Simulation summary

We ran DD-PBE0 on N_O in a-In₂O₃ (at an O site originally bonded to In at 2.09 Å, In at 2.14 Å, In at 2.17 Å) (remark: a learned potential made the glass; not checked against measurements, and a related check on crystals missed; one site in one model) and found that its (1-/1+) defect level below the bottom of the conduction band is 0.13 eV and its (1-/1+) defect level above the top of the valence band is 2.48 eV. We ran LAK on r2SCAN geometries on an O atom (bonded to 2 Ga and 1 Zn; 3.79 Å from the defect) at interstitial H (charge -1; as a hydroxyl; nearest metals Zn at 2.5 Å, Zn at 2.5 Å, In at 2.6 Å, Ga at 2.7 Å and Ga at 2.9 Å) in low-density non-crystalline InGaZnO₄ (mass density 5.53 g/cm³) (remark: such values missed their lab check; a learned potential made the glass; metals trap two of the electrons, and in HSE06 such forms are almost never as stable as charge +1) and found that its ¹⁷O C_Q is 5.92 MHz. We ran scalar-relativistic MP2 on a single gas-phase pair of neutral Be and Cu atoms (lowest electronic state found, relative to the separate atoms) (remark: not checked against measurements) and found that its pair potential V(r) at r = 0.8 Å is 48.67 eV, its pair potential V(r) at r = 0.9 Å is 29.48 eV, its pair potential V(r) at r = 1 Å is 18.38 eV, its pair potential V(r) at r = 1.1 Å is 11.57 eV, its pair potential V(r) at r = 1.2 Å is 7.122 eV and its pair potential V(r) at r = 1.3 Å is 4.109 eV. We ran DD-r2SCAN on the Ge_Al–Hᵢ pair in sapphire (Al₂O₃) (in its lowest form at each charge) (remark: not checked against measurements) and found that its relaxation volume at charge -1, Fermi level at the top of the valence band is 12.1 Å^3 and its relaxation volume in charge state -1 with the Fermi level at the conduction band minimum is 4.0 Å^3. When a single gas-phase pair of neutral Fe and Os atoms (lowest electronic state found, spin-unrestricted) is calculated with scalar-relativistic PBE0 (remark: unlike r2SCAN's), the N↑ − N↓ at 1.6 Å separation is 2. We ran RPBE on Al at the Σ3 (111)[1-10] symmetric tilt grain boundary (coherent twin) in fcc Rh (1.33 solute atoms per nm²) (remark: the same calculation in r2SCAN missed its lab check) and found that its segregation energy at the most stable site, relative to the most stable site in bulk Rh (negative = bound) is -0.07 eV. We ran ωB97M-V//ωB97X-D3(BJ) on the gas-phase dissociative ionization e⁻ + ZnEt(OH) → Zn(OH)⁺ + C2H5 + 2 e⁻ (remark: not checked against measurements) and found that its thermodynamic energy threshold E_thr at 0 K is 11.63 eV. We ran rev-vdW-DF2 on atomic H adsorbed on W(110), with half a layer of O in threefold hollows (2×1) (coverage 0.88 per nm²) (remark: not checked against measurements) and found that its binding energy to the surface (negative if bound) is -2.88 eV and its adsorption energy using one-half the total energy of free H₂ as the zero is -0.45 eV.